Simulation summary

## wurtzite ZnO (P63mc), Fe on Zn's site, charge +1, spin 5/2, about C3v symmetry, nucleus: O with 1 Fe at 1.90 Å and 3 Zn at 2.03 Å, 1.9 Å from the atom with the most spin, mean of 4 alike
PBEsol on HSE06 geometries results
isotropic ¹⁷O hyperfine coupling a: -10.1 MHz
axial ¹⁷O hyperfine coupling b (A∥ = a + 2b): -1.93 MHz
quadrupole coupling eQVzz/h of ¹⁷O: -0.08 MHz
net spin on the atom (in its Voronoi cell): 0.210 electrons

## β-Ga2O3 (C2/m), Mg on Ga's site next to a vacancy of O, charge 0, spin 1/2, on the O site with 3 Ga at a mean 1.91 Å and the Ga site with 6 O at a mean 2.00 Å, about C1 symmetry, nucleus: O with 4 Ga at 1.87 to 2.07 Å, 1.87 Å from the atom with the most spin
PBEsol on HSE06 geometries results
remark: this charge is never the stable one
isotropic ¹⁷O hyperfine coupling a: -35.5 MHz
axial ¹⁷O hyperfine coupling b (A∥ = a + 2b): -6.17 MHz
quadrupole coupling eQVzz/h of ¹⁷O: -2.67 MHz
net spin on the atom (in its Voronoi cell): 0.041 electrons

## alpha-alumina, V(Al) defect, charge +1, spin 1, about C1 symmetry, nucleus: O with 4 Al at 1.86 to 1.99 Å, 2.3 Å from the atom with the most spin
PBEsol on HSE06 geometries results
remark: the state is in doubt
isotropic ¹⁷O hyperfine coupling a: -8.85 MHz
axial ¹⁷O hyperfine coupling b (A∥ = a + 2b): -10.9 MHz
quadrupole coupling eQVzz/h of ¹⁷O: 2.85 MHz
net spin on the atom (in its Voronoi cell): 0.131 electrons

## alpha-quartz silica (No. 154), Hᵢ defect, charge 0, spin 1/2, about C2 symmetry, nucleus: O with 2 Si at 1.61 Å, 2.31 Å from the atom with the most spin, mean of 2 alike
DD-PBE0 on HSE06 geometries results
remark: this charge is never the stable one
isotropic ¹⁷O hyperfine coupling a: -30.9 MHz
axial ¹⁷O hyperfine coupling b (A∥ = a + 2b): -4.36 MHz
quadrupole coupling eQVzz/h of ¹⁷O: -5.64 MHz
net spin on the atom (in its Voronoi cell): 0.024 electrons

## ordered Hf₀.₅Zr₀.₅O₂ (No. 7), Ti(Hf) defect, polar orthorhombic phase, Hf and Zr in alternate (001) planes, charge -1, spin 1/2, about C1 symmetry, nucleus: O with 1 Hf at 2.01 Å, 1 Zr at 2.11 Å and 1 Ti at 2.13 Å, 2.13 Å from the atom with the most spin
PBEsol on HSE06 geometries results
isotropic ¹⁷O hyperfine coupling a: 1.57 MHz
axial ¹⁷O hyperfine coupling b (A∥ = a + 2b): -1.44 MHz
quadrupole coupling eQVzz/h of ¹⁷O: 1.54 MHz
net spin on the atom (in its Voronoi cell): 0.015 electrons

## anatase (titanium dioxide), V(Ti)-V(O) complex, charge -1, spin 1/2, about Cs symmetry, nucleus: O with 3 Ti at 1.94 to 1.98 Å, 2.65 Å from the atom with the most spin, mean of 2 alike
DFT-HSE06 results
remark: this charge is never the stable one
isotropic ¹⁷O hyperfine coupling a: -10.7 MHz
axial ¹⁷O hyperfine coupling b (A∥ = a + 2b): -6.91 MHz
quadrupole coupling eQVzz/h of ¹⁷O: -1.21 MHz
field-gradient asymmetry η: 0.40
net spin on the atom (in its Voronoi cell): 0.039 electrons
net s spin on the atom (in its PAW sphere): 0.002 electrons

## monoclinic hafnium oxide, Co(Hf) defect, charge +2, spin 3/2, about C1 symmetry, nucleus: O with 1 Co at 1.97 Å and 2 Hf at 2.30 to 2.44 Å, 1.97 Å from the atom with the most spin
PBEsol on HSE06 geometries results
remark: a lower, rearranged state exists; the ground state is unsure; another electronic state than HSE06's
isotropic ¹⁷O hyperfine coupling a: -8.95 MHz
axial ¹⁷O hyperfine coupling b (A∥ = a + 2b): -18.9 MHz
quadrupole coupling eQVzz/h of ¹⁷O: -1.48 MHz
net spin on the atom (in its Voronoi cell): 0.565 electrons

## IGZO (No. 10), Oᵢ-Ga(Zn) complex, Ga and Zn ordered in rows, charge 0, spin 1/2, about C1 symmetry, nucleus: O with 2 Ga at 1.82 to 1.88 Å and 1 Zn at 2.05 Å, 2.42 Å from the atom with the most spin
PBEsol on HSE06 geometries results
remark: this charge is never the stable one
isotropic ¹⁷O hyperfine coupling a: -24.6 MHz
axial ¹⁷O hyperfine coupling b (A∥ = a + 2b): -6.92 MHz
quadrupole coupling eQVzz/h of ¹⁷O: 4.01 MHz
net spin on the atom (in its Voronoi cell): 0.042 electrons

## aluminum nitride, Oᵢ defect, charge -1, spin 1/2, about Cs symmetry, nucleus: O with 3 Al at 1.73 to 1.96 Å, part of the defect, 2.03 Å from the atom with the most spin
DFT-HSE06 results
remark: this charge is never the stable one
isotropic ¹⁷O hyperfine coupling a: -94.8 MHz
axial ¹⁷O hyperfine coupling b (A∥ = a + 2b): -40.6 MHz
quadrupole coupling eQVzz/h of ¹⁷O: -2.67 MHz
field-gradient asymmetry η: 0.15
net spin on the atom (in its Voronoi cell): 0.238 electrons
net s spin on the atom (in its PAW sphere): 0.012 electrons

## c-indium oxide, Mg(In)-F(O) complex, charge +1, spin 1/2, on the In site with 6 O at a mean 2.18 Å, about C1 symmetry, nucleus: O with 2 In at 2.19 to 2.29 Å and 1 Mg at 2.22 Å, with the most spin
DFT-HSE06 results
isotropic ¹⁷O hyperfine coupling a: -43.4 MHz
axial ¹⁷O hyperfine coupling b (A∥ = a + 2b): -120 MHz
quadrupole coupling eQVzz/h of ¹⁷O: -14.1 MHz
field-gradient asymmetry η: 0.15
net spin on the atom (in its Voronoi cell): 0.810 electrons
net s spin on the atom (in its PAW sphere): 0.011 electrons

## zirconium silicate (No. 141), V(Si) defect, charge -3, spin 1/2, about Cs symmetry, nucleus: O with 2 Zr at 1.91 to 1.98 Å, 2.62 Å from the atom with the most spin
r²SCAN on HSE06 geometries results
remark: this charge is never the stable one; in a test radical the isotropic part was over 25% off the all-electron value
isotropic ¹⁷O hyperfine coupling a: -7.51 MHz
axial ¹⁷O hyperfine coupling b (A∥ = a + 2b): -3.81 MHz

## magnesium oxide, C(O) defect, charge +3, spin 1/2, about Cs symmetry, nucleus: O with 6 Mg at 2.07 to 2.15 Å, 2.48 Å from the atom with the most spin
PBEsol on HSE06 geometries results
remark: this charge is never the stable one
isotropic ¹⁷O hyperfine coupling a: -22.9 MHz
axial ¹⁷O hyperfine coupling b (A∥ = a + 2b): -10.4 MHz
quadrupole coupling eQVzz/h of ¹⁷O: 0.58 MHz
net spin on the atom (in its Voronoi cell): 0.065 electrons

## 4H-silicon carbide, Fᵢ-O(C) complex, 4H polytype, charge 0, spin 1/2, on the quasi-cubic site of C, about Cs symmetry, nucleus: O with 2 Si at 1.63 Å, part of the defect, 2.94 Å from the atom with the most spin
DFT-HSE06 results
isotropic ¹⁷O hyperfine coupling a: -28.9 MHz
axial ¹⁷O hyperfine coupling b (A∥ = a + 2b): -0.44 MHz
quadrupole coupling eQVzz/h of ¹⁷O: -5.94 MHz
field-gradient asymmetry η: 0.06
net spin on the atom (in its Voronoi cell): 0.011 electrons
net s spin on the atom (in its PAW sphere): 0.003 electrons

## alpha-quartz germanium dioxide (No. 152), B(Ge) defect, charge +1, spin 1, about C1 symmetry, nucleus: O with 1 B at 1.44 Å and 1 Ge at 1.81 Å, 2.41 Å from the atom with the most spin
DFT-HSE06 results
remark: a lower, rearranged state exists
isotropic ¹⁷O hyperfine coupling a: -16.9 MHz
axial ¹⁷O hyperfine coupling b (A∥ = a + 2b): -27.3 MHz
net spin on the atom (in its Voronoi cell): 0.448 electrons
net s spin on the atom (in its PAW sphere): 0.008 electrons
net p spin on the atom (in its PAW sphere): 0.386 electrons

## Si2N2O (Cmc21), O on N's site next to interstitial H, charge +1, spin 1/2, about C1 symmetry, nucleus: O with 3 Si at 1.77 to 1.80 Å, part of the defect, 2.9 Å from the atom with the most spin
DD-PBE0 on HSE06 geometries results
remark: this charge is never the stable one
isotropic ¹⁷O hyperfine coupling a: -0.04 MHz
axial ¹⁷O hyperfine coupling b (A∥ = a + 2b): -0.73 MHz
quadrupole coupling eQVzz/h of ¹⁷O: 6.56 MHz
net spin on the atom (in its Voronoi cell): 0.003 electrons

## monoclinic zirconia, Oᵢ-Oᵢ complex, charge +1, spin 1/2, about C1 symmetry, nucleus: O with 3 Zr at 2.06 to 2.14 Å and 1 O at 2.28 Å, 2.28 Å from the atom with the most spin
DD-PBE0 on HSE06 geometries results
isotropic ¹⁷O hyperfine coupling a: -22.2 MHz
axial ¹⁷O hyperfine coupling b (A∥ = a + 2b): -18.5 MHz
quadrupole coupling eQVzz/h of ¹⁷O: 1.12 MHz
net spin on the atom (in its Voronoi cell): 0.107 electrons

## zircon-type hafnium silicate, V(O) defect, charge +1, spin 1/2, about Cs symmetry, nucleus: O with 1 Si at 1.61 Å and 2 Hf at 2.13 to 2.29 Å, 1.61 Å from the atom with the most spin, mean of 2 alike
DFT-HSE06 results
remark: this charge is never the stable one
isotropic ¹⁷O hyperfine coupling a: -29.9 MHz
axial ¹⁷O hyperfine coupling b (A∥ = a + 2b): -9.26 MHz
quadrupole coupling eQVzz/h of ¹⁷O: -3.11 MHz
field-gradient asymmetry η: 0.72
net spin on the atom (in its Voronoi cell): 0.054 electrons
net s spin on the atom (in its PAW sphere): 0.004 electrons

## rutile SnO2 (P42/mnm), Ga on Sn's site, charge +1, spin 1, about C2v symmetry, nucleus: O with 2 Sn at 2.19 Å and 1 Ga at 2.21 Å, with the most spin, mean of 2 alike
DFT-HSE06 results
isotropic ¹⁷O hyperfine coupling a: -25.9 MHz
axial ¹⁷O hyperfine coupling b (A∥ = a + 2b): -66.3 MHz
quadrupole coupling eQVzz/h of ¹⁷O: -13.5 MHz
field-gradient asymmetry η: 0.21
net spin on the atom (in its Voronoi cell): 0.909 electrons
net s spin on the atom (in its PAW sphere): 0.013 electrons